Formula & Symmetry & Case & Theory & Remark & Result \\
\hline
monoclinic Al8Ni3 & C2/m, no. 12 & - & HSE06 & doubtful: it relaxed to a cell whose proportions differ from the given one's by over 8% & density of states within about 0.4 eV of the Fermi energy 0.241 states/eV per atom \\
MoPAs & C2/m & (110) surface, 5.9 Å film & HSE12 & - & density of states within about 0.2 eV of the Fermi energy 0.289 states/eV per atom \\
monoclinic ordered CaZn0.5Cd0.5As & P2/m, no. 10 & - & MACE-MPA-0 (machine-learned potential) & - & bulk modulus B_0 45 GPa \\
tetragonal Sn6Pd4La & I-42m, no. 121 & (001) surface plane, 15.0 Å slab & r2SCAN+D3(BJ) & - & work function φ 4.4 eV \\
orthorhombic GaTa5B2 & Fmmm, no. 69 & neutral Ga antisite on the Ta site (14-fold site), 32-site supercell & LDA & - & density of states within about 0.4 eV of the Fermi energy 0.407 states/eV per atom \\
monoclinic NbGaO4 & P2/c, no. 13 & (001) surface plane, 9.9 Å slab & TM & - & valence band maximum below the vacuum level 6.9 eV \\
SrRhGa3 & I4mm & - & PET-MAD-S 1.6 (machine-learned potential) & - & second-order elastic constant C44 27.52 GPa; Poisson's ratio (Voigt–Reuss–Hill average) 0.345; v_L (polycrystal) 3.826 km s⁻¹; polycrystalline transverse sound velocity 1.859 km s⁻¹; Debye temperature from elastic wave velocities 228.2 K \\
Ni3GeTe2 & P63/mmc & sheet, 1 layer & r2SCAN+D3(BJ) & - & formation energy -0.2 eV atom⁻¹ \\
monoclinic V2CaSr2O8 & Cm, no. 8 & - & mBJ & doubtful & average electron effective mass 3.28 mₑ \\
K2Pb2Ge2O7 & P-3 & - & MACE-MPA-0 (machine-learned potential) & - & formation energy -1.8 eV atom⁻¹ \\
hexagonal BiBaK & P63/mmc, no. 194 & - & r2SCAN+SOC & doubtful: the gap is so narrow that the bands may be inverted & hole effective mass (harmonic mean over directions) 0.097 mₑ \\
tetragonal TiMg2O4 & P4122, no. 91 & - & HSE06 & - & computed max. energy gap near E_F 5.180 eV; computed energy separation between the highest filled and lowest empty states 5.180 eV \\
trigonal Pd2ScMg2 & P-3m1, no. 164 & - & PET-OMAD-S (machine-learned potential) & - & bulk modulus B_0 80 GPa \\
HCdOF & - & (010)-cut slab, thickness ≈ 11 Å, indices referred to the ordered cell, Br substituted for the outermost F & N12-SX & - & computed VBM–CBM gap 2.7 eV \\
SrMnF6 & R-3m & - & r2SCAN & - & cell volume per atom 12 Å3/atom \\
Al7BSb8 & Imm2 & - & PBEsol & - & AlSb–BSb mixing energy (P42/mnm endmembers as reference) 61.62 meV atom⁻¹ \\
Y2Pt4Al3Sn & C222 & Ir substituting for Pt (site 1 of 3), 1 in 12 & r2SCAN & - & density of states within about 0.4 eV of the Fermi energy 0.414 states/eV per atom \\
orthorhombic TiWHf2O8 & Cmm2, no. 35 & (100) surface plane, 10.0 Å slab & HSE06 & doubtful & computed VBM–CBM gap 1.1 eV \\
RbK2P & Fm-3m & (110) surface, 16.8 Å film & PBEsol & - & computed minimum vertical band gap 0.434 eV \\
monoclinic ordered Cd0.8Hg0.2S0.4Se0.6 & Cm, no. 8 & - & PBEsol & - & computed energy separation between the highest filled and lowest empty states 0.034 eV \\
monoclinic RhZrSc4 & C2/m, no. 12 & (110) surface plane, 12.6 Å slab & PBEsol & - & density of states within about 0.2 eV of the Fermi energy 1.127 states/eV per atom \\
orthorhombic BiCoLa4Sb & Amm2, no. 38 & - & BEEF-vdW & - & density of states within about 0.4 eV of the Fermi energy 0.805 states/eV per atom; La4CoBi2–La4CoSb2 mixing energy (Cmmm endmembers as reference) 1.113 meV atom⁻¹ \\
orthorhombic TaLaN2O & Fmm2, no. 42 & As-for-N substitution (6-fold site), 1 out of 16 & r2SCAN & - & substitutional energy 3.8 eV \\
orthorhombic Ga4ZrSc & Imm2, no. 44 & (010) surface plane, 13.1 Å slab & HSE12 & doubtful: it includes the strain energy of another functional's geometry & surface energy γ 1.7 J m⁻² \\